Q: What does MS2 give for ordered Zr₀.₅Ti₀.₅Si (Pmn2₁) ((001)-plane biaxial strain: +1%)?
A: The density of states within about 0.2 eV of the Fermi level is 0.262 states/eV per atom.

Task: estimate the SevenNet-l3i5+D3(BJ) (machine-learned potential) result for ordered Ga₀.₅Al₀.₅As (P3m1).
Answer: elastic constant C44 22.51 GPa, Poisson's ratio (Hill average) 0.319, Vickers hardness (empirical estimate) 4.183 GPa, longitudinal speed of sound in a polycrystal 4.824 km/s, transverse speed of sound in a polycrystal 2.487 km/s and elastic Debye temperature 292.2 K

Q: What does PBEsol+D3 give for ordered Ge₀.₂₅Si₀.₇₅O₂ (C2) (uniaxial strain ∥ [010]: +1.6%)?
A: The hole mass (harmonic mean over directions) is 2.333 m_e.

Task: estimate the MACE-MPA-0 (machine-learned potential) result for TiMo3N4 (P2/m).
Answer: volume 10 Å³ per atom